Simulation summary

r2SCAN+rVV10 gives Zr₃GeO₈(001) [I4̄2m]/HfO₂(001) [P4₂/nmc] an interfacial work of separation of 3.36 J/m2, a minimum distance across the interface d_min of 2.13 Å and an interface dipole (ID) of -0.43 eV. r2SCAN with hybrid band edges gives amorphous Hf2Ta2O9 on GaN (remark: a learned potential made the glass; this method failed a lab check: barrier for electrons) a conduction band offset (Hf₂Ta₂O₉ relative to GaN) of 1.383 eV. r2SCAN+rVV10 predicts that the Ti₂N(110) (anti-rutile type)/Nb(110) interface has an interfacial work of separation of 3.70 J/m2, a min(W_sep, 2γ_metal) of 3.70 J/m2, a wetting angle θ of 60 ° and an equilibrium interface separation deq of 1.65 Å. r2SCAN with HSE06 band edges predicts that VGe₂ on an AlN(0001) substrate (remark: this method failed its lab check) has an electron Schottky barrier of 2.59 eV and a hole Schottky barrier of 3.02 eV.